Y5ZrNbO12 [P1] by r2SCAN meta-GGA → calculated direct band gap 4.11 eV, calculated electronic band gap Eg with SOC included 4.06 eV
Lu3PtAl3Ge2 [P-62m, hexagonal] by r2SCAN meta-GGA → magnetic moment 0.00 Bohr magnetons per atom
Y5TiN4 [C2/m, monoclinic] by r2SCAN meta-GGA → calculated band-gap energy 0.00 eV
Tl2PbZrSe4 [C2/c, monoclinic] by HSE06 hybrid DFT → calculated direct band gap 1.81 eV, calculated electronic band gap Eg with SOC included 0.88 eV
CuIn3As2Se2 [Cmm2, orthorhombic] by r²SCAN+rVV10 → modulus of rigidity (G) 25 GPa, Young's modulus of elasticity 65 GPa
Y5S7 [C2/m, monoclinic] by r2SCAN meta-GGA → volume 22.9 Å^3/atom
Au3InSb2 [Cmcm], (100) surface by RPBE (remark: relaxed again to a volume 8% larger than its try's) → hydrogen adsorption energy calculated with the RPBE functional 0.44 eV, sulfur adsorption energy calculated with the RPBE functional 0.11 eV, hydrogen adsorption energy minus sulfur adsorption energy calculated with the RPBE functional 0.33 eV
Gd3AlO6 [Cmc21, orthorhombic], compare: mixture by LDA against the same mixture relaxed again → E(compound) − E(competing-phase mixture) in DFT-LDA 31 meV atom⁻¹
La7Ga16TaO36 [P1] by r2SCAN meta-GGA → calculated density 6.13 g/cc, formation energy with respect to competing phases 94 meV atom⁻¹, atomization energy per atom 5.61 eV atom⁻¹
Sm2MgPdO6 [P21/c, monoclinic], Ca_Sm center by the study of a defect (r²SCAN, against HSE06's band edges, with one trapped carrier's self-interaction removed) → dopant E_form (mid-gap Fermi level) 0.52 eV
GdYO2 [P63/mmc, hexagonal] by BEEF-vdW → maximum local magnetic moment 6.80 Bohr magnetons, saturation magnetic polarisation Js 0.00 T, absolute spin polarisation at the Fermi level 0.00 %, magnetic energy difference ΔE = E_other − EFM (lowest-energy other order) -32 meV per magnetic atom
Gd3Co4Ge4 [I-43m, cubic] by r2SCAN meta-GGA → volume 17.4 Å^3/atom
sodium aurate (NaAuO2) [P21/c, monoclinic], (100) facet by r2SCAN meta-GGA → surface energy 0.83 J/m2
Li2NiGa [F-43m, cubic], (111) facet, treated as non-magnetic by r2SCAN meta-GGA → surface energy 0.80 J/m2
wurtzite-derived zinc silicon nitride, (320) facet by r2SCAN meta-GGA (remark: may be polar) → surface energy 2.36 J/m2
CuMn2O6 [P-31m] by r²SCAN+U → calculated density 5.26 g/cc, formation energy with respect to competing phases 151 meV atom⁻¹, DOS(EF) 0.41 per eV per atom
CuHg2AlTe4 [Pmn21, orthorhombic] by HSE06 hybrid DFT → calculated direct band gap 0.96 eV, calculated electronic band gap Eg with SOC included 0.72 eV
Y4C7 [P21/c], interstitial Ca by the study of a defect (r²SCAN, against HSE06's band edges) → formation energy of the defect with the Fermi level at mid-gap, under growth conditions that favour it 2.90 eV, formation energy of the interstitial with the Fermi level at midgap, referenced to the pure element 2.64 eV
ScAsTe [P4/nmm, tetragonal] by r²SCAN+rVV10 → magnetic moment 0.00 Bohr magnetons per atom
BaMgO2 [P3121] by py-sc-fermi, on r²SCAN's energies with HSE06's band edges (remark: for the dopant alone) → Fermi level relative to the VBM at 700 K 2.08 eV, log10 of the free hole concentration in cm⁻³ at 700 K 6.7
defect chalcopyrite cadmium indium selenide [I-4, tetragonal] by r²SCAN+rVV10 → magnetic moment 0.00 Bohr magnetons per atom
RbClF [I4/mmm] by r²SCAN+rVV10 → volume 24.0 Å^3/atom
CuNiMnO4 [P4122, tetragonal] by r²SCAN+U → volume 10.1 Å^3/atom
cubic zinc(II) selenide, Mg_i center by the study of a defect (r²SCAN, against HSE06's band edges) → formation energy of the defect with the Fermi level at mid-gap, under growth conditions that favour it 1.59 eV, formation energy of the interstitial with the Fermi level at midgap, referenced to the pure element 0.34 eV
Co7Ni2 [P-31m, trigonal] by r2SCAN meta-GGA → compression modulus 218 GPa
Ta3GaC [Cmcm, orthorhombic], (010) facet by r2SCAN meta-GGA (remark: on (010), with the saddle 0.57 eV below the gas) → r²SCAN barrier height Eb for dissociative chemisorption of gaseous H2O 0.00 eV
LaBiOS2 [P4/nmm] by rev-vdW-DF2 → E_f -1.87 eV atom⁻¹
TiBe16Si15As32 [I-4, tetragonal] by r²SCANh → E_f -0.31 eV atom⁻¹
Sc2InSe [P63/mmc, hexagonal] by r2SCAN meta-GGA → volume 22.5 Å^3/atom
ScGeO3 [P-31m, trigonal] by the study of doping limits (r²SCAN, against HSE06's band edges) → p-type Fermi-level pinning energy above the valence-band maximum 1.67 eV, n-type pinning energy below the CBM 0.78 eV
Ba8HfTi7O24 [I4mm] by HSE06 hybrid DFT → volume 13.1 Å^3/atom
Ca2PbN2 [P42/mbc, tetragonal], (001) facet by r2SCAN meta-GGA → ionisation energy 3.80 eV